Calculated properties

PBEsol gives Li2W2O7 [P-1] ((001) in-plane biaxial strain of -2%) (remark: doubtful) a hole eff. mass (directional harmonic avg.) of 4.212 m_0.
WC predicts that LiCuO [I4/mmm] has a hole eff. mass (directional harmonic avg.) of 3.134 m_0.
PBEsol gives CsCNSe [Pnma] (remark: doubtful) a hole eff. mass (directional harmonic avg.) of 2.381 m_0.
r²SCAN predicts that Al3Ta3N8 [Pm] (remark: doubtful) has a hole eff. mass (directional harmonic avg.) of 1.395 m_0.
PBE predicts that Mg6ZnSe7 [R-3m] has a hole eff. mass (directional harmonic avg.) of 0.675 m_0.
PBEsol predicts that Cd4HfSnO8 [P2/m] (remark: doubtful) has a hole eff. mass (directional harmonic avg.) of 1.687 m_0.
LDA predicts that KInP2S7 [C2] (-2.25% biaxial strain in (001), no Poisson relaxation) has a hole eff. mass (directional harmonic avg.) of 0.893 m_0.
PBE gives Y2GeSiO7 [Cm] (-0.75% uniaxial strain along [001]) (remark: doubtful) a hole eff. mass (directional harmonic avg.) of 2.946 m_0.
GLLB-SC gives AgGaSeTe [Cc] a hole eff. mass (directional harmonic avg.) of 0.163 m_0.
LDA gives ordered Zr0.25Hf0.75O2 [Cmmm] (applied [001]–[100] shear of +5.4%) a hole eff. mass (directional harmonic avg.) of 2.286 m_0.
r²SCAN gives rock-salt MgS [Fm-3m] a hole eff. mass (directional harmonic avg.) of 0.520 m_0.
PBE predicts that CuScSe2 [I-42d] (remark: doubtful) has a hole eff. mass (directional harmonic avg.) of 1.629 m_0.
PBEsol gives Al6Sb5As [Pm] a hole eff. mass (directional harmonic avg.) of 0.179 m_0.
PBE gives spinel CdIn2O4 [Fd-3m] ((001) in-plane biaxial strain of +0.8%) (remark: doubtful) a hole eff. mass (directional harmonic avg.) of 1.782 m_0.
GLLB-SC gives InAl3Sb4 [Amm2] (+2% uniaxial strain along [001]) a hole eff. mass (directional harmonic avg.) of 0.145 m_0.
GLLB-SC gives ZrBr4 [P2/c] (in the ZrCl4 lattice) a hole eff. mass (directional harmonic avg.) of 0.774 m_0.